Simulation summary

[r²SCAN+U] Ca7Mn8Si17O48 (space group P1), (011) surface (remark: perhaps lowered by a distortion): surface energy γ = 0.85 J m⁻²